AM05 gives BaAlGaB2O7 (R3) (remark: doubtful: it includes the strain energy of another functional's geometry) an energy relative to the composition-weighted average of BaGa2B2O7 and BaAl2B2O7 in their R32 forms of -1.867 meV/atom.